Calculated properties

Crystal; Method; Minimum Ru distance at the step's foot [Å]; Bader charge at the foot of the step [e]; Magnitude of the Hirshfeld-partitioned spin moment at the step foot [μB]
Mo monomer at an A step (square microfacet) on Ru(0001); DFT-PBEsol; 2.41; 0.54; 0.00